Simulation summary

[r2SCAN on HSE06 geometries] rutile (titanium dioxide), Fe_{Ti}, charge 0, spin 2, about D2h symmetry, nucleus: O with 2 Ti at 1.88 to 1.89 Å and 1 Fe at 2.05 Å, 2.05 Å from the atom with the most spin, mean of 2 alike: quadrupole coupling eQVzz/h of ¹⁷O = -2.21 MHz, net spin on the atom (in its Voronoi cell) = 0.080 electrons
[DD-RSH-CAM] alpha-silicon nitride, Bi_{Si}, Wyckoff 6c, CN = 4 (N), d_avg = 1.74 Å (remark: a further charge may be stable; this method missed its lab check): highest stable charge = 1 e
[HSE06 on r2SCAN geometries] amorphous Ga-Zn-O with Ga:Zn = 5:1, Zn atom (bonded to 5 O at 1.96 to 2.12 Å), undefected host, quenched structure no. 1 (remark: such values missed their lab check; a learned potential made the glass): quadrupole coupling C_Q of ⁶⁷Zn = 27.7 MHz
[PBEsol on HSE06 geometries] HfZrO4 in Pc, vacancy of O next to a vacancy of O, polar orthorhombic phase, Hf and Zr in alternate (001) planes, charge +1, spin 1/2, on the O site with 1 Hf and 2 Zr at a mean 2.11 Å and the O site with 2 Hf and 2 Zr at a mean 2.19 Å, about C1 symmetry, nucleus: O with 2 Hf at 2.06 to 2.11 Å and 1 Zr at 2.11 Å, 3.29 Å from the atom with the most spin: isotropic ¹⁷O hyperfine coupling a = -4.52 MHz, axial ¹⁷O hyperfine coupling b (A∥ = a + 2b) = -3.45 MHz, quadrupole coupling eQVzz/h of ¹⁷O = 0.93 MHz, net spin on the atom (in its Voronoi cell) = 0.039 electrons
[r2SCAN+rVV10] a-Al2O3 (7.2 OH/nm²), band of the bend of OH bonded to Al (mixed with the Al-O stretch of OH bonded to Al; the higher in wavenumber of 2 such; 2 modes per cell), A_cell = 1.1 nm² (remark: not checked against measurements; one small patch, and a learned potential made the glass): infrared intensity (per cell, field normal to the surface) = 2.2 km/mol
[HSE06 (relaxed in HSE06)] F interstitial in amorphous In-Ga-Zn-O (In:Ga:Zn = 2:1:2), site occupied as fluoride at defect charge -1, F lying 2.06 and 2.09 Å from two Zn cations and 2.37 Å from one In, electron chemical potential at the CBM, ½F2 reference state (remark: a learned potential made the glass; not checked against measurements; one site in one model): formation energy (charge -1) = -2.86 eV
[r2SCAN] low-density amorphous InGaZnO4 (5.53 g/cm³), Ga atom (with a share of the trapped electrons; neighbours O at 1.86, 1.88 and 2.03 Å; nearest metal Zn at 2.42 Å; 1.43 Å from the defect) at an O vacancy (charge 0; the missing O was bonded to 1 Ga and 2 Zn; nearest metals Ga at 1.4 Å, Zn at 1.8 Å, Ga at 2.9 Å, Zn at 3.1 Å and Ga at 3.8 Å) (remark: not checked against measurements; a learned potential made the glass; with the core hole its sign may differ): initial-state Ga 1s binding-energy shift (relative to its element's mean in the defect-free film) = -0.29 eV, initial-state Ga 1s binding-energy shift (relative to the same atom without the defect) = -0.15 eV
[r2SCAN+rVV10] C dangling bond back-bonded to three Si atoms near the SiO2/4H-SiC(1-100) interface, 0.2 Å into the 4H-SiC from interface 1, total charge 0, reaction: C• + H2 → C-H + H (remark: one path at one site in one model; the same calculation in HSE06 missed its lab check): energy of the initial state relative to the neutral dangling bond alone and H2 in the gas = -0.12 eV, energy of the transition state relative to the neutral dangling bond alone and H2 in the gas = 0.38 eV, energy of the final state relative to the neutral dangling bond alone and H2 in the gas = -0.03 eV, reaction energy from separated reactants to separated products = 0.14 eV
[ωB97X-D3(BJ)] gaseous Ta(NEt2)⁺, quartet, rearranged, cation of: (diethylamido)tantalum (remark: a ground state's spin is unsure): Ta-N distance = 1.872 Å
[transition-state theory on HSE06-D3(BJ)//r2SCAN+rVV10] clean Si(001)-(2×1) modelled with a four-dimer supercell, reaction AsH3(g) → AsH2* + H* (dissociative adsorption) at the two atoms of one dimer (bare Si and bare Si), lateral cell area of 1.18 nm² (remark: r2SCAN+rVV10 missed its lab check on barriers): log10 of the rate constant of crossing the barrier in s⁻¹ (from the adsorbed state, 400 °C) = 8.2, log10 of the rate constant of crossing the barrier in s⁻¹ (from the adsorbed state, 600 °C) = 9.3, log10 of the rate constant of crossing the barrier in s⁻¹ (from the adsorbed state, 800 °C) = 9.9, log10 of the rate constant of crossing the barrier in s⁻¹ (from the adsorbed state, 1000 °C) = 10.4
[RPBE on rescaled r2SCAN geometries] nickel monoaluminide in Pm-3m, Ar interstitial migration (remark: not checked against measurements; the small cell strains the interstitial, raising its energy; the small cell strains the saddle, raising its energy): migration barrier for diffusion in three dimensions (without zero-point energy) = 0.14 eV, migration barrier for diffusion in three dimensions (with zero-point energy from r2SCAN) = 0.13 eV
[PBEsol] oxygen-deficient Nd-doped rutile TiO2 (2 Ti-site Nd and 1 O vacancy in 16 f.u.), minimum-energy configuration among those tried, relaxed to σ = 0, SG P1, ideal rutile axes a ≤ b, one domain, 0 K, constant strain (remark: the same calculation in r2SCAN+rVV10 missed its lab check; the rutile cell is partly reconstructed; the rutile cell can't hold a distortion that may lower it; the field probably drives it into or near another form; the cell is polar, so this may be a frozen ferroelectric's response; undoped rutile TiO2 comes out much too soft): permittivity between fields of ±1 MV/cm (along c) = 134, polarization induced by 1 MV/cm (along c, in the stiffer sense) = 7.82 μC/cm², energy density stored at 1 MV/cm (along c, in the stiffer sense) = 3.80 J/cm³, polarization induced by 1 MV/cm (along c, in the softer sense) = 15.71 μC/cm², energy density stored at 1 MV/cm (along c, in the softer sense) = 9.11 J/cm³
[r2SCAN ΔSCF on r2SCAN+rVV10 geometries] bare Ru(0001), N atom (in C8H24N4Ta; bonded to 2 C and Ta, and to Ru of the surface; one of 3 alike) of the adsorbed product of the step Ta(NMe2)5 → Ta(NMe2)4* + NMe2*, coverage 0.99 per nm² (remark: not checked against measurements; the product may have lower forms): core-level N 1s binding-energy shift (relative to N bonded to 2 C and Ta in gaseous Ta(NMe2)5, the mean over its unlike such atoms, after adding the adsorbate-free surface's work function) = 1.25 eV, initial-state part of the N 1s shift (relative to N bonded to 2 C and Ta in gaseous Ta(NMe2)5, the mean over its unlike such atoms, after adding the adsorbate-free surface's work function) = 3.41 eV, final-state (screening) part of the N 1s shift (relative to N bonded to 2 C and Ta in gaseous Ta(NMe2)5, the mean over its unlike such atoms, after adding the adsorbate-free surface's work function) = -2.16 eV
[transition-state theory on r2SCAN+rVV10] amorphous SiO2 surface with an OH density of 4.1 nm⁻², reaction O-H* + CoCp2 → O-Co(C5H5)* + CpH (CoCp2 = bis(cyclopentadienyl)cobalt) at a full inhibitor layer of acetic acid (bound by AcOH + OH* → C2H3O2* + H2O; 3.4 per nm²), less one molecule per cell,, 1.45 nm² supercell, gas pressure 10 Pa (remark: not checked against measurements; its electronic state is in doubt; one patch of a glass that a learned potential made; the slab has a lower form; with estimated vibrations): log10 of the net rate per site in s⁻¹, ignoring competing reactions (150 °C) = -12.8, log10 of the net rate per site in s⁻¹, ignoring competing reactions (250 °C) = -10.5, log10 of the net rate per site in s⁻¹, ignoring competing reactions (350 °C) = -9.0
[ωB97M-V//ωB97X-D3(BJ)] the gas-phase insertion SnCl4 + SiCl2 → Sn(SiCl3)Cl3: reaction enthalpy at 298 K = -174.0 kJ/mol, Gibbs energy of reaction at 100 °C and 1 bar = -112.4 kJ/mol, Gibbs energy of reaction at 200 °C and 1 bar = -94.7 kJ/mol, Gibbs energy of reaction at 300 °C and 1 bar = -77.0 kJ/mol, Gibbs energy of reaction at 400 °C and 1 bar = -59.3 kJ/mol
[PBEsol + Kubo-Greenwood] molybdenum in Im-3m, random distribution of interstitial nitrogen, N_defects/N_sites = 12.0/100, static ions, directional average (remark: not checked against measurements): residual resistivity = 59.1 μΩ cm, residual resistivity per defect concentration = 4.9 μΩ cm per % of sites
[scalar-relativistic ωB97M-V] an isolated pair of neutral Rb atoms, lowest electronic state found, head-on collision, by centre-of-mass energy (remark: not checked against measurements): distance of closest approach (at 1000 eV) = 0.630 Å, distance of closest approach (at 3000 eV) = 0.4471 Å
[r2SCAN] platinum in Fm-3m, O_{i}, lowest-energy site, O coordinated by 4 Pt, relative to gas-phase O2 (remark: this method missed its lab check on heats of solution; run without spin, though r2SCAN would give the crystal moments): solution energy (without zero-point energy) = 1.46 eV, solution energy (with zero-point energy) = 1.50 eV
[r2SCAN] zinc-blende GaAs in F-43m, H on As's site: distance from the H atom to its nearest neighbour, Ga (charge +2) = 1.58 Å, displacement of the H atom from the lattice site (charge +2) = 0.79 Å, distance from the H atom to its nearest neighbour, Ga (charge 0) = 1.58 Å, displacement of the H atom from the lattice site (charge 0) = 0.93 Å, distance from the H atom to its nearest neighbour, Ga (charge -2) = 1.61 Å, displacement of the H atom from the lattice site (charge -2) = 1.15 Å
[PBEsol on r2SCAN geometries] dinickel silicide in Pnma, [100](001) slip, interplanar spacing at the slip plane 0.64 Å, lattice parameters b < a < c (remark: not checked against measurements): unstable stacking fault energy (relaxed only along the normal) = 1520 mJ/m²
[r2SCAN] amorphous indium gallium zinc oxide with an atomic ratio of In:Ga:Zn = 1:4:1, In atom (neighbours O at 2.09, 2.12, 2.19, 2.21 and 2.21 Å; nearest metal Ga at 3.03 Å; 4.35 Å from the defect) at an O vacancy (charge +1; the missing O was bonded to 2 Ga and 1 Zn; nearest metals Ga at 1.8 Å, Ga at 1.9 Å, Zn at 2.2 Å, Zn at 3.6 Å and Zn at 3.7 Å) (remark: a learned potential made the glass; this form is never the stable one in HSE06): net s spin on the atom (in its PAW sphere) = 0.003 electrons, net p spin on the atom (in its PAW sphere) = 0.001 electrons, net d spin on the atom (in its PAW sphere) = 0.000 electrons
[rev-vdW-DF2] CO on CoAl(110) with mixed Al/Co termination, lateral cell area: 0.91 nm²: work function (9.9 per nm²) = 5.91 eV, mean Bader charge per adsorbate (9.9 per nm²) = -0.31 e, work function (11.0 per nm²) = 5.88 eV, mean Bader charge per adsorbate (11.0 per nm²) = -0.32 e, work function (13.2 per nm²) = 5.88 eV, mean Bader charge per adsorbate (13.2 per nm²) = -0.33 e
[PBE0-D3(BJ)//ωB97X-D3(BJ)] gas-phase dissociative ionization e⁻ + GaEtCl2 → GaCl2⁺ + C2H5 + 2 e⁻ (remark: not checked against measurements): thermochemical threshold energy at 0 K = 11.09 eV
[r2SCAN + Boltzmann transport with a constant mean free path] PdSn3 in Cmce, r²SCAN geometry, b < c < a setting (remark: not checked against measurements): transverse orbital magnetoresistance Δρ/ρ (averaged over three axes, with field times mean free path at 100 T nm) = 5.2 %, transverse orbital magnetoresistance Δρ/ρ (averaged over three axes, with field times mean free path at 1000 T nm) = 86 %, longitudinal orbital magnetoresistance Δρ/ρ (averaged over three axes, with field times mean free path at 100 T nm) = 2.7 %, longitudinal orbital magnetoresistance Δρ/ρ (averaged over three axes, with field times mean free path at 1000 T nm) = 30 %
[PBE0-D3(BJ)] gas-phase reaction In(NMe2)(OH)2 → In(NMe2)(OH) + OH (remark: not checked against measurements): bond dissociation enthalpy at 298 K = 330.7 kJ/mol, reaction entropy at 298 K and 1 bar = 156 J/(mol K)
[r2SCAN+rVV10] benzotriazole adsorbed on bare Co(0001), undissociated, 1.19 molecules/nm²: net Bader charge on the adsorbate = -0.85 e, work function change on adsorption = -1.42 eV, magnitude of the adsorbate's Hirshfeld spin moment = 0.39 μB
[HSE06] amorphous Al2O3 film on amorphous InGaZn4O7, O atom (bonded to 2 Al at 1.78 to 1.81 Å and 1 Zn at 2.20 Å; 4.1 Å from the defect's centre; 0.6 Å into the amorphous Al2O3 from the interface) at an O vacancy with 2 N in place of 2 O beside it (charge +3; spin moment 1 μB; 1.3 Å into the amorphous Al2O3 from the interface) in a stack (remark: one small model of the interface; includes a wider rearrangement of the stack; atoms move off their sites): intrinsic-atomic-orbital (IAO) charge of O (ground state) = -1.04 e
[LAK ΔSCF on r2SCAN geometries] amorphous In-Zn-O with In:Zn = 1:1, In atom (with a share of the trapped electrons; neighbours O at 2.10, 2.17, 2.24, 2.37 and 2.49 Å; nearest metal In at 3.07 Å; 1.82 Å from the defect) at an O vacancy holding one H (charge -1; as H on metal; the missing O was bonded to 2 In and 1 Zn; nearest metals In at 1.6 Å, In at 1.8 Å, Zn at 2.3 Å, In at 3.2 Å and In at 3.3 Å) (remark: not checked against measurements; a learned potential made the glass; the structure isn't a minimum in HSE06; it may ionize in a larger cell; metals trap two of the electrons, and in HSE06 such forms are almost never as stable as charge +1; without the cell's charged background, about 0.2 eV higher per unit of positive charge): core-level In 3d binding-energy shift (relative to its element's mean in the defect-free film) = -0.03 eV
[r2SCAN (VASP)] indium antimonide in F-43m, substitutional C on the In site at the (111) intrinsic stacking fault, defect charge of +1 (remark: not checked against measurements; the reference site may not be converged; uncertain by about 0.005 eV from the potential step across the fault): segregation energy (on the site nearest the fault plane, negative if bound, from the side of the polar fault on which the guest's energy is lower) = 0.004 eV, segregation energy (on the lowest site near the fault, negative if bound, from the side of the polar fault on which the guest's energy is lower) = -0.010 eV
[HSE06] monoclinic ZrO2 (P21/c) with compensating vacancies on 3.12% of the O sites and 12.5 cat.% La successively filling adjacent cation planes perpendicular to the b axis of the polar phase, unstrained Zr28La4O62 supercell (remark: not checked against measurements): shortest edge of the pseudocubic cell = 5.226 Å, middle edge of the pseudocubic cell = 5.227 Å, longest edge of the pseudocubic cell = 5.361 Å
[RPBE//rev-vdW-DF2] PtF6(a) + SiI3(a) → PtF5(a) + SiFI3(a) step at the silicon-terminated (011) plane of PtSi (indexed with b < a < c) (remark: a pose with a barely broken bond is lower; no saddle, as the path falls straight to the products; further bonds break past the saddle): energy of the proposed path's top above the separately adsorbed reactants = 0.03 eV
[rev-vdW-DF2] reaction Zr(CH3)(Cp)* → Zr(CH3)* + (Cp)* on Si-terminated ZrSi2(021) (axes c < a < b) (remark: this method missed its lab check): activation barrier from the adsorbed reactant = 2.14 eV